Simulation summary

* Sc4AsS3 [#139]: linear response in r²SCAN electron-phonon coupling λ 0.51
* LiMgGe [F-43m], spin-orbit: if heavy: linear response in r²SCAN electron-phonon coupling λ 0.49
* Nb2Ti2C3 [#12]: linear response in r²SCAN electron-phonon coupling λ 0.32
* Pd9Zr2Ca [#123]: linear response in r²SCAN electron-phonon coupling λ 0.12